{"formula": "the reaction Ta((CH3)3CN)(N(CH3)2)3* + H* → Ta((CH3)3CN)(N(CH3)2)2* + HN(CH3)2* on Si-terminated TaSi2(10-12)", "xc": "harmonic transition-state theory on r²SCAN+rVV10//rev-vdW-DF2", "remark": "the same calculation in rev-vdW-DF2 missed its lab check on barriers; the saddle is only one stage's, and another may be higher; DFT didn't follow the whole path", "log10 k_fwd (s⁻¹ per site, unit coverages) at 200 °C": -1.6, "log10 k_fwd (s⁻¹ per site, unit coverages) at 300 °C": 1.1, "log10 k_fwd (s⁻¹ per site, unit coverages) at 400 °C": 3.0, "log10 of the reverse rate constant in s⁻¹ at 300 °C, per site at unit coverages": -9.1}
{"formula": "OH* → H* + O* on O-precovered Mo(110) (10.7 O atoms/nm²)", "case": "lateral cell area: 1.12 nm²", "xc": "harmonic transition-state theory on RPBE//rev-vdW-DF2", "remark": "the layer has a lower arrangement that the search missed", "log10 of the rate constant of the forward reaction in s⁻¹ at 200 °C": 2.4, "log10 of the rate constant of the forward reaction in s⁻¹ at 300 °C": 4.3, "log10 of the rate constant of the forward reaction in s⁻¹ at 400 °C": 5.6}
{"formula": "reaction Ti(N(CH3)2)3(Cp)* → Ti(cyclo[CCHCHCHCH])(N(CH3)2)3* + H* on Al-terminated γ-TiAl(110)", "xc": "harmonic transition-state theory on optB88-vdW//rev-vdW-DF2", "remark": "the same calculation in rev-vdW-DF2 missed its lab check on barriers", "log10 of the rate constant of the forward reaction in s⁻¹ at 200 °C": 1.4, "log10 of the rate constant of the forward reaction in s⁻¹ at 300 °C": 3.4, "log10 of the rate constant of the forward reaction in s⁻¹ at 400 °C": 4.7, "log10 of the reverse rate constant in s⁻¹ at 300 °C, per site at unit coverages": -1.7, "log10 of the reaction probability per gas-surface collision at 300 °C": -7.3}
{"formula": "dissociation of adsorbed Al(N(CH3)2)Br into adsorbed Al(N(CH3)2) and adsorbed Br on the Al-terminated Al3Ta(110) surface", "xc": "harmonic transition-state theory on optB88-vdW//rev-vdW-DF2", "remark": "the same calculation in rev-vdW-DF2 missed its lab check on barriers", "log10 of the rate constant of the forward reaction in s⁻¹ at 200 °C": 5.6, "log10 of the rate constant of the forward reaction in s⁻¹ at 300 °C": 6.9, "log10 of the rate constant of the forward reaction in s⁻¹ at 400 °C": 7.7, "log10 of the reverse rate constant in s⁻¹ at 300 °C, per site at unit coverages": 12.9}
{"formula": "the reaction CH2CH* + O* → C2H2* + OH* on Ru(10-11)", "xc": "harmonic transition-state theory on rev-vdW-DF2", "remark": "this method missed its lab check on barriers", "log10 k_fwd (s⁻¹ per site, unit coverages) at 200 °C": 4.6, "log10 k_fwd (s⁻¹ per site, unit coverages) at 300 °C": 6.1, "log10 k_fwd (s⁻¹ per site, unit coverages) at 400 °C": 7.2, "log10 of the reverse rate constant in s⁻¹ at 300 °C, per site at unit coverages": 5.1}
{"formula": "decomposition of adsorbed Ta(NH)F4 to adsorbed TaNF4 and adsorbed H on the nitrogen-terminated (10-11) face of ε-TaN", "xc": "harmonic transition-state theory on r²SCAN+rVV10//rev-vdW-DF2", "remark": "the same calculation in rev-vdW-DF2 missed its lab check on barriers", "log10 of the rate constant of the forward reaction in s⁻¹ at 200 °C": 4.8, "log10 of the rate constant of the forward reaction in s⁻¹ at 300 °C": 6.4, "log10 of the rate constant of the forward reaction in s⁻¹ at 400 °C": 7.5, "log10 of the reverse rate constant in s⁻¹ at 300 °C, per site at unit coverages": -2.8}
{"formula": "decomposition of adsorbed CCC to adsorbed C2 and adsorbed atomic carbon on Al/Ir-terminated IrAl(110)", "xc": "harmonic transition-state theory on r²SCAN+rVV10//rev-vdW-DF2", "remark": "the same calculation in rev-vdW-DF2 missed its lab check on barriers", "log10 of the rate constant of the forward reaction in s⁻¹ at 200 °C": -0.2, "log10 of the rate constant of the forward reaction in s⁻¹ at 300 °C": 2.1, "log10 of the rate constant of the forward reaction in s⁻¹ at 400 °C": 3.7, "log10 of the reverse rate constant in s⁻¹ at 300 °C, per site at unit coverages": -0.5}
{"formula": "the reaction CH2C(O)CHC(O)O* → CH2C(CH)O* + CO2* on Cu(111)", "xc": "harmonic transition-state theory on optB88-vdW//rev-vdW-DF2", "remark": "the same calculation in rev-vdW-DF2 missed its lab check on barriers", "log10 of the rate constant of the forward reaction in s⁻¹ at 200 °C": 3.4, "log10 of the rate constant of the forward reaction in s⁻¹ at 300 °C": 5.3, "log10 of the rate constant of the forward reaction in s⁻¹ at 400 °C": 6.7, "log10 of the reverse rate constant in s⁻¹ at 300 °C, per site at unit coverages": 8.2}
{"formula": "the reaction RhF* + H* → Rh* + HF* on Si-terminated MnP-type RhSi(011) (axes b < a < c)", "xc": "harmonic transition-state theory on rev-vdW-DF2", "remark": "this method missed its lab check on barriers; a bond is so stretched that an adsorbate may be little more than its pieces; the saddle is only one stage's, and another may be higher; the barrier may be far too high, as the path may not begin at the reactant's lowest pose; the path may not begin at the reactant's pose; DFT didn't follow the whole path", "log10 k_fwd (s⁻¹ per site, unit coverages) at 200 °C": 3.2, "log10 k_fwd (s⁻¹ per site, unit coverages) at 300 °C": 4.9, "log10 k_fwd (s⁻¹ per site, unit coverages) at 400 °C": 6.1}
{"formula": "SiI2N(C(CH3)(NCH3))(CH3)* + I* formation from SiI3N(C(CH3)(NCH3))(CH3)* on (100)-oriented, nickel-terminated δ-Ni2Si (axes chosen so that b < a < c)", "xc": "harmonic transition-state theory on r²SCAN+rVV10//rev-vdW-DF2", "remark": "the same calculation in rev-vdW-DF2 missed its lab check on barriers; a lower, chelated state may have been missed", "log10 of the rate constant of the forward reaction in s⁻¹ at 200 °C": 10.3, "log10 of the rate constant of the forward reaction in s⁻¹ at 300 °C": 10.7, "log10 of the rate constant of the forward reaction in s⁻¹ at 400 °C": 11.0}
{"formula": "the reaction SiHN(CH3)2* → SiN(CH3)2* + H* on Si-terminated CoSi2(111)", "xc": "harmonic transition-state theory on RPBE//rev-vdW-DF2", "log10 of the rate constant of the forward reaction in s⁻¹ at 200 °C": 5.8, "log10 of the rate constant of the forward reaction in s⁻¹ at 300 °C": 7.2, "log10 of the rate constant of the forward reaction in s⁻¹ at 400 °C": 8.1, "log10 of the reverse rate constant in s⁻¹ at 300 °C, per site at unit coverages": 2.4}
{"formula": "the reaction CoCp2* + H* → Co(Cp)* + CpH* on Al/Co-terminated CoAl(110)", "xc": "harmonic transition-state theory on RPBE//rev-vdW-DF2", "remark": "the program warned about an electronic state; the path may rise further; a lower path, on which other bonds change too, may exist; only an estimate, as no saddle converged", "log10 k_fwd (s⁻¹ per site, unit coverages) at 200 °C": -1.1, "log10 k_fwd (s⁻¹ per site, unit coverages) at 300 °C": 1.4, "log10 k_fwd (s⁻¹ per site, unit coverages) at 400 °C": 3.1}
{"formula": "Rh(211): O2* → 2 O*", "xc": "harmonic transition-state theory on optB88-vdW//rev-vdW-DF2", "remark": "the same calculation in rev-vdW-DF2 missed its lab check on barriers; it probably has a faster way to split", "log10 of the rate constant of the forward reaction in s⁻¹ at 200 °C": 11.1, "log10 of the rate constant of the forward reaction in s⁻¹ at 300 °C": 11.4, "log10 of the rate constant of the forward reaction in s⁻¹ at 400 °C": 11.7, "log10 of the reverse rate constant in s⁻¹ at 300 °C, per site at unit coverages": -10.1, "log10 of the reaction probability per gas-surface collision at 300 °C": 0.0}
{"formula": "the reaction SiFCH3* → SiCH3* + F* on Co/Si-terminated CoSi(100)", "xc": "harmonic transition-state theory on r²SCAN+rVV10//rev-vdW-DF2", "remark": "the same calculation in rev-vdW-DF2 missed its lab check on barriers; the slab's lower magnetic state isn't used", "log10 of the rate constant of the forward reaction in s⁻¹ at 200 °C": 7.6, "log10 of the rate constant of the forward reaction in s⁻¹ at 300 °C": 8.3, "log10 of the rate constant of the forward reaction in s⁻¹ at 400 °C": 8.8, "log10 of the reverse rate constant in s⁻¹ at 300 °C, per site at unit coverages": 10.1}
{"formula": "the reaction Ir(Cp)* → Ir(cyclo[CCHCHCHCH])* + H* on Si-terminated IrSi(011) (axes b < a < c)", "xc": "harmonic transition-state theory on rev-vdW-DF2", "remark": "this method missed its lab check on barriers", "log10 of the rate constant of the forward reaction in s⁻¹ at 200 °C": -3.1, "log10 of the rate constant of the forward reaction in s⁻¹ at 300 °C": -0.4, "log10 of the rate constant of the forward reaction in s⁻¹ at 400 °C": 1.5, "log10 of the reverse rate constant in s⁻¹ at 300 °C, per site at unit coverages": 3.6}
{"formula": "decomposition of chemisorbed or physisorbed N2H4 to surface-bound NH2NH and H on Hf/N-terminated HfN(100)", "xc": "harmonic transition-state theory on RPBE//rev-vdW-DF2", "remark": "the program warned about an electronic state; the barrier may be too low, as DFT didn't follow the whole path", "log10 of the rate constant of the forward reaction in s⁻¹ at 200 °C": 6.5, "log10 of the rate constant of the forward reaction in s⁻¹ at 300 °C": 7.6, "log10 of the rate constant of the forward reaction in s⁻¹ at 400 °C": 8.4, "log10 of the reverse rate constant in s⁻¹ at 300 °C, per site at unit coverages": -2.5}
{"formula": "SiF(CH3)3* dissociation into SiF(CH3)2* and CH3* on Ir(111)", "xc": "harmonic transition-state theory on optB88-vdW//rev-vdW-DF2", "remark": "the same calculation in rev-vdW-DF2 missed its lab check on barriers", "log10 of the rate constant of the forward reaction in s⁻¹ at 200 °C": -0.3, "log10 of the rate constant of the forward reaction in s⁻¹ at 300 °C": 1.7, "log10 of the rate constant of the forward reaction in s⁻¹ at 400 °C": 3.1, "log10 of the reverse rate constant in s⁻¹ at 300 °C, per site at unit coverages": -4.4, "log10 of the reaction probability per gas-surface collision at 300 °C": -9.0}
{"formula": "CHNH* → HCN* + H* on the Si-terminated C54-TiSi2(111) surface", "xc": "harmonic transition-state theory on rev-vdW-DF2", "remark": "this method missed its lab check on barriers", "log10 of the rate constant of the forward reaction in s⁻¹ at 200 °C": 2.3, "log10 of the rate constant of the forward reaction in s⁻¹ at 300 °C": 4.2, "log10 of the rate constant of the forward reaction in s⁻¹ at 400 °C": 5.6, "log10 of the reverse rate constant in s⁻¹ at 300 °C, per site at unit coverages": 5.3}
{"formula": "CH3C(CH)NC* + O* -> CH3C(C)NC* + OH* on Ni (111)", "xc": "harmonic transition-state theory on optB88-vdW//rev-vdW-DF2", "remark": "the same calculation in rev-vdW-DF2 missed its lab check on barriers", "log10 k_fwd (s⁻¹ per site, unit coverages) at 200 °C": 1.4, "log10 k_fwd (s⁻¹ per site, unit coverages) at 300 °C": 3.5, "log10 k_fwd (s⁻¹ per site, unit coverages) at 400 °C": 5.0, "log10 of the reverse rate constant in s⁻¹ at 300 °C, per site at unit coverages": 3.1}
{"formula": "SiCl2I* → SiCl2* + I* on the Si-terminated Mo3Si(110) surface", "xc": "harmonic transition-state theory on optB88-vdW//rev-vdW-DF2", "remark": "the same calculation in rev-vdW-DF2 missed its lab check on barriers", "log10 of the rate constant of the forward reaction in s⁻¹ at 200 °C": 11.5, "log10 of the rate constant of the forward reaction in s⁻¹ at 300 °C": 11.7, "log10 of the rate constant of the forward reaction in s⁻¹ at 400 °C": 11.8, "log10 of the reverse rate constant in s⁻¹ at 300 °C, per site at unit coverages": 11.8}
{"formula": "the reaction HBr* → Br* + H* on Si-terminated TiSi(210) (axes b < c < a)", "xc": "harmonic transition-state theory on RPBE//rev-vdW-DF2", "remark": "the saddle is mainly another motion than the bond's breaking", "log10 of the rate constant of the forward reaction in s⁻¹ at 200 °C": 12.8, "log10 of the rate constant of the forward reaction in s⁻¹ at 300 °C": 12.9, "log10 of the rate constant of the forward reaction in s⁻¹ at 400 °C": 12.9, "log10 of the reverse rate constant in s⁻¹ at 300 °C, per site at unit coverages": 3.3, "log10 of the reaction probability per gas-surface collision at 300 °C": -1.3}
{"formula": "the reaction CF2* → CF* + F* on W(110)", "xc": "harmonic transition-state theory on RPBE//rev-vdW-DF2", "remark": "no saddle, as the path falls straight to the products", "log10 of the rate constant of the forward reaction in s⁻¹ at 200 °C": 13.0, "log10 of the rate constant of the forward reaction in s⁻¹ at 300 °C": 13.1, "log10 of the rate constant of the forward reaction in s⁻¹ at 400 °C": 13.1, "log10 of the reverse rate constant in s⁻¹ at 300 °C, per site at unit coverages": -8.1}
{"formula": "the reaction Mo((CH3)3CN)2(NH2)* → Mo((CH3)3CN)2(NH)* + H* on Mo/N-terminated β-Mo2N(001)", "xc": "harmonic transition-state theory on r²SCAN+rVV10//rev-vdW-DF2", "remark": "the same calculation in rev-vdW-DF2 missed its lab check on barriers; the program warned about an electronic state", "log10 of the rate constant of the forward reaction in s⁻¹ at 200 °C": 3.0, "log10 of the rate constant of the forward reaction in s⁻¹ at 300 °C": 4.9, "log10 of the rate constant of the forward reaction in s⁻¹ at 400 °C": 6.3, "log10 of the reverse rate constant in s⁻¹ at 300 °C, per site at unit coverages": 2.1}
{"formula": "reaction Al(hfac)(CH3)* → Al(CH3)* + hfac* on Al-terminated θ-CuAl2(001)", "case": "hfac: hexafluoroacetylacetonate", "xc": "harmonic transition-state theory on rev-vdW-DF2", "remark": "this method missed its lab check on barriers; the saddle has no imaginary mode on a rigid slab; the barrier may be too low, as DFT didn't follow the whole path", "log10 of the rate constant of the forward reaction in s⁻¹ at 200 °C": -2.8, "log10 of the rate constant of the forward reaction in s⁻¹ at 300 °C": 0.1, "log10 of the rate constant of the forward reaction in s⁻¹ at 400 °C": 2.1}
{"formula": "elementary step TiI4* + AlH3* → AlH3I* + TiI3* on Al-terminated Al3Ti(110)", "xc": "harmonic transition-state theory on r²SCAN+rVV10//rev-vdW-DF2", "remark": "the same calculation in rev-vdW-DF2 missed its lab check on barriers; may include the slab's own magnetism; no saddle was found on the path", "log10 k_fwd (s⁻¹ per site, unit coverages) at 200 °C": 7.9, "log10 k_fwd (s⁻¹ per site, unit coverages) at 300 °C": 9.0, "log10 k_fwd (s⁻¹ per site, unit coverages) at 400 °C": 9.8, "log10 of the reverse rate constant in s⁻¹ at 300 °C, per site at unit coverages": 7.7}
{"formula": "HCHO* → CH2* + O* on the Si-terminated Mo5Si3(110) surface", "xc": "harmonic transition-state theory on optB88-vdW//rev-vdW-DF2", "remark": "the same calculation in rev-vdW-DF2 missed its lab check on barriers", "log10 of the rate constant of the forward reaction in s⁻¹ at 200 °C": 3.4, "log10 of the rate constant of the forward reaction in s⁻¹ at 300 °C": 5.2, "log10 of the rate constant of the forward reaction in s⁻¹ at 400 °C": 6.5, "log10 of the reverse rate constant in s⁻¹ at 300 °C, per site at unit coverages": -4.5, "log10 of the reaction probability per gas-surface collision at 300 °C": 0.0}
{"formula": "the reaction Al(N(CH3)2)(CH3)2* → Al(CH3)2* + N(CH3)2* on Al/Sc-terminated Al3Sc(111)", "xc": "harmonic transition-state theory on optB88-vdW//rev-vdW-DF2", "remark": "the same calculation in rev-vdW-DF2 missed its lab check on barriers", "log10 of the rate constant of the forward reaction in s⁻¹ at 200 °C": 6.5, "log10 of the rate constant of the forward reaction in s⁻¹ at 300 °C": 7.7, "log10 of the rate constant of the forward reaction in s⁻¹ at 400 °C": 8.5, "log10 of the reverse rate constant in s⁻¹ at 300 °C, per site at unit coverages": 8.5, "log10 of the reaction probability per gas-surface collision at 300 °C": 0.0}
{"formula": "decomposition of adsorbed SiH3CH3 to adsorbed CH3 and adsorbed SiH3 on Ni/Si-terminated NiSi(111)", "xc": "harmonic transition-state theory on rev-vdW-DF2", "remark": "this method missed its lab check on barriers", "log10 of the rate constant of the forward reaction in s⁻¹ at 200 °C": -2.2, "log10 of the rate constant of the forward reaction in s⁻¹ at 300 °C": 0.2, "log10 of the rate constant of the forward reaction in s⁻¹ at 400 °C": 1.9, "log10 of the reverse rate constant in s⁻¹ at 300 °C, per site at unit coverages": -9.8, "log10 of the reaction probability per gas-surface collision at 300 °C": -11.5}
{"formula": "decomposition of chemisorbed or physisorbed CH3NCH2 to surface-bound CH3NCH and H on Al/Ni-terminated NiAl(110)", "xc": "harmonic transition-state theory on rev-vdW-DF2", "remark": "this method missed its lab check on barriers", "log10 of the rate constant of the forward reaction in s⁻¹ at 200 °C": 9.9, "log10 of the rate constant of the forward reaction in s⁻¹ at 300 °C": 10.5, "log10 of the rate constant of the forward reaction in s⁻¹ at 400 °C": 10.9, "log10 of the reverse rate constant in s⁻¹ at 300 °C, per site at unit coverages": 8.0, "log10 of the reaction probability per gas-surface collision at 300 °C": 0.0}
{"formula": "the reaction Al(CH3)2ClF* → Al(CH3)ClF* + CH3* on Al-terminated RuAl(100)", "xc": "harmonic transition-state theory on RPBE//rev-vdW-DF2", "log10 of the rate constant of the forward reaction in s⁻¹ at 200 °C": 3.8, "log10 of the rate constant of the forward reaction in s⁻¹ at 300 °C": 5.2, "log10 of the rate constant of the forward reaction in s⁻¹ at 400 °C": 6.1, "log10 of the reverse rate constant in s⁻¹ at 300 °C, per site at unit coverages": 5.9}